Simulation summary

With rMS-RPBEl, we obtain for an Au dopant on a Pd site (Au_Pd) in PdCuAl2 [Fm-3m, cubic] (1/8 substitution) a density of states N(E) averaged over approximately E_F ± 0.4 eV of 0.204 states/eV per atom.
With PBEsol, we obtain for Al2B2PSbAs2 [P1, triclinic] (remark: doubtful: it relaxed to a cell whose proportions differ from the given one's by over 8%) an E_f of 0.1 eV atom⁻¹.
Calculations on Mg3CdTi4N8 [P1] with HSE06 yield an E_f of -1.3 eV atom⁻¹.
Calculations on a Ta dopant on a Nb site (Ta_Nb) in ZrNbMn2 [Fm-3m, cubic] (1/8 substitution) with r2SCAN yield a density of states N(E) averaged over approximately E_F ± 0.4 eV of 0.727 states/eV per atom, a spin polarization ratio near the Fermi energy of -51.22 % and a maximum spin magnetic moment on a single atom of 0.676 μB.
With DD-r2SCANH, we obtain for a neutral vacancy on the Cu sublattice (V_Cu) in Sr2CuF6 [Cmce, orthorhombic] (36-site supercell) a computed energy separation between the highest filled and lowest empty states of 3.131 eV, a net μ_spin per cell of 5 μB and a maximum spin magnetic moment on a single atom of 1.478 μB.
Calculations on a N dopant on a C site (N_C) (next to 4 Si) in Ta2TiSi2C5 [P3m1, trigonal] (1/15 substitution) with PBEsol yield a density of states N(E) averaged over approximately E_F ± 0.4 eV of 0.396 states/eV per atom.
Calculations on a neutral vacancy on the La sublattice (V_La) in LaAuCu4 [F-43m, cubic] (24-site supercell) with r2SCAN yield a mean outward NN displacement Δr around the defect of -0.132 Å and a largest host-atom relaxation distance of 0.213 Å.
In the lab, bulk TiCo (Pm-3m) shows a band gap of 0 eV (a metal, no gap). With PBEsol, we obtain for a (100)-oriented TiCo surface [Pnma, orthorhombic] (7.8 Å slab) a computed band gap of 0.0 eV.
Calculations on a (100)-oriented AgBiSTe surface [P4/nmm, tetragonal] (11.7 Å slab) with LDA (remark: doubtful: it includes the strain energy of another functional's geometry) yield a surface energy of 0.3 J/m².
Calculations on LuPtP [P-6m2] with HSE06 yield a computed band gap of 0.0 eV.
With WC, we obtain for a Cd dopant on a Mg site (Cd_Mg) in MgRhZn [I4mm, tetragonal] (1/9 substitution) a density of states N(E) averaged over approximately E_F ± 0.4 eV of 0.297 states/eV per atom.
With rMS-RPBEl, we obtain for a (11-20)-oriented TiTa2Ru4Al surface [R-3m, rhombohedral] (10.9 Å slab) a workfunction of 4.5 eV.
With PBEsol, we obtain for an Au dopant on a Ta site (Au_Ta) (site 1 of 3) in Ta5Si3 [Fmmm, orthorhombic] (1/20 substitution) a density of states N(E) averaged over approximately E_F ± 0.4 eV of 0.404 states/eV per atom.
With r2SCAN, we obtain for an Y dopant on a Ta site (Y_Ta) (7-fold site) in Ta3B4 [Immm, orthorhombic] (1/15 substitution) a density of states N(E) averaged over approximately E_F ± 0.4 eV of 0.235 states/eV per atom.
With r2SCAN, we obtain for a (11-20)-oriented PdNi7 surface [R-3m, rhombohedral] (6.3 Å slab) a computed band gap of 0.0 eV.
Calculations on a Cu dopant on a Pd site (Cu_Pd) (site 2 of 5) in Sc3Pd12Al [P4/mmm, tetragonal] (1/24 substitution) with r2SCAN yield a unit-cell parameter a of 3.982 Å, a cell length c of 15.43 Å, an average distance from the dopant site to its 12 nearest neighbors of 2.689 Å and a lattice volume change on a per-atom basis of -0.651 %.
Calculations on a Pd dopant on an Ir site (Pd_Ir) (13-fold site) in Ti2Ir6B [P4/mmm, tetragonal] (1/24 substitution) with r2SCAN yield a density of states N(E) averaged over approximately E_F ± 0.4 eV of 0.369 states/eV per atom.
With PBEsol, we obtain for a neutral Ag antisite on the Sn site (Ag_Sn) (next to 12 Cu) in AgCu8Sn3 [C2, monoclinic] (pure-element reservoirs, 48-atom supercell) (remark: doubtful) a defect formation enthalpy ΔH_f of 0.2 eV.
With mBEEF, we obtain for a (110)-oriented WAl surface [Fd-3m, cubic] (8.8 Å slab) a density of states N(E) averaged over approximately E_F ± 0.2 eV of 0.573 states/eV per atom.
Measurements on Fe (Im-3m) find a work function of 4.7 eV (approximate value, photoelectric). Calculations on a (10-10)-oriented Fe surface [P6/mmm, hexagonal] (7.8 Å slab) with r2SCAN (remark: doubtful) yield a workfunction of 4.1 eV.
Calculations on Hg2Zn3S2Te3 [Imm2] with r2SCAN (remark: doubtful: the gap is so narrow that the bands may be inverted) yield a harmonic mean of the directional hole effective masses of 0.123 m_0.
With OFR2, we obtain for a nanosheet of SnAu2F8 [P-1, triclinic] (1 monolayer) a CBM depth below vacuum of 7.0 eV.
With PBEsol, we obtain for a thin (110)-oriented layer of LaAu2 (around 8 angstroms thick, outermost gold swapped out for copper) a workfunction of 3.3 eV.
Calculations on the (0001) surface of CaMg3Cu3 [P63/m] (10.6 Å film) with r2SCAN yield a density of states N(E) averaged over approximately E_F ± 0.2 eV of 0.410 states/eV per atom.
Calculations on Ag substituting for Ni in Ni4CuIn [F-43m] (1 in 16) with OFR2 (remark: not the ground state; doubtful: it includes the strain energy of another functional's geometry) yield a substitution energy of 1.1 eV.
Measurements on undoped Hf3N4 (cubic Th3P4 type, I-43d) find a band gap of 1.8 eV (nearly direct; spectroscopy combined with theory, soft X-ray spectroscopy). Calculations on a Cu dopant on a Hf site (Cu_Hf) in cubic Hf3N4 (1/12 substitution) with rev-vdW-DF2 yield a computed largest energy gap near the Fermi level of 0.861 eV and a computed energy separation between the highest filled and lowest empty states of 0.000 eV.
Calculations on a La dopant on a Sr site (La_Sr) (site 2 of 2) in Sr3ScTi2O9 [P-3m1, trigonal] (1/6 substitution) with BEEF-vdW yield a density of states N(E) averaged over approximately E_F ± 0.4 eV of 0.374 states/eV per atom.
Calculations on MgIr2 [P63/mmc] with MACE-MPA-0 (machine-learned potential) yield an E_f of -0.3 eV atom⁻¹.
Calculations on ZnAl2SeTe3 [P1] with vdW-DF2 yield an electron effective mass of 0.15 m_0.
With HSE06, we obtain for InGa3Se4Te4 [P1, triclinic] a computed band gap of 1.4 eV.
Calculations on the (100) surface of LaBiTe [Pnma] (16.0 Å film) with PBEsol yield a workfunction of 4.3 eV.
Experimentally, undoped AgAlTe2 (chalcopyrite, I-42d) has a band gap of 2.27 eV (direct). Calculations on a P dopant on an Ag site (P_Ag) in AgAlTe2 [I-42d, tetragonal] (1/8 substitution) with HSE06 yield a computed largest energy gap near the Fermi level of 1.517 eV and a computed energy separation between the highest filled and lowest empty states of 1.517 eV.